Computed values

According to DFT-r2SCAN, an O atom (neighbours Ga at 1.80 Å (which has 4 O), Ga at 1.84 Å (4 O), Zn at 2.03 Å (4 O)) in InGaZnO$_4$ (amorphous, low density, 4.75 g/cm³) (defect-free, quenched sample 6) (remark: not checked against measurements; a learned potential made the glass) has an initial-state O 1s binding-energy shift (relative to its element's mean in the defect-free film) of -0.24 eV.